Computed values

| Compound | System | Functional | Result |
|---|---|---|---|
| first intermediate of Ge-Si bond rupture by H2O in Ge(SiH₃)(OH)F-SiH₃ (cluster representation of SiGe) in aqueous solution | 3 further explicit waters, in pure water, associative path; at this point: adduct | ωB97M-V/SMD//B3LYP-D4 | WBI(Ge–Si_leaving) 0.94; net atomic charge of the germanium centre from intrinsic atomic orbitals 0.89 e; net atomic charge of the leaving Si from IAO population analysis 0.42 e |
| first transition state in the aqueous oxidation of the Ge-Si bond of GeH3-SiH3 (a cluster model of SiGe) by H2O2 with NH3 | 3 further explicit waters, etchant at 1 mol/L, its parts already together, multistep oxidation; at this point: Si-O forms | ωB97M-V/SMD//B3LYP-D4 | WBI(Ge–Si_leaving) 0.97; net atomic charge of the germanium centre from intrinsic atomic orbitals 0.19 e; net atomic charge of the leaving Si from IAO population analysis 0.49 e |
| first transition state for cleavage of the Ge–Si bond in the SiGe cluster model Ge(SiH₃)(OH)₂-SiH₃ by OH⁻ in aqueous solution | 2 further explicit waters, etchant at 1 mol/L, associative path; at this point: Ge-O forms and H transfer | ωB97M-V/SMD//B3LYP-D4 | WBI(Ge–Si_leaving) 0.94; net atomic charge of the germanium centre from intrinsic atomic orbitals 0.87 e; net atomic charge of the leaving Si from IAO population analysis 0.41 e; WBI of the forming Ge–O bond 0.06 |
| INT1 for F⁻-mediated Ge–Si bond cleavage in GeH₂(SiH₃)–SiH₃ (SiGe cluster model) in water | 6 further explicit waters, etchant at 1 mol/L, direct path with no adduct; at this point: with the bond broken and a new group on the center | ωB97M-V/SMD//B3LYP-D4 | WBI(Ge–Si_leaving) 0.07; net atomic charge of the germanium centre from intrinsic atomic orbitals 0.64 e; net atomic charge of the leaving Si from IAO population analysis -0.23 e; Wiberg bond index (WBI) for the new Ge-F bond 0.50 |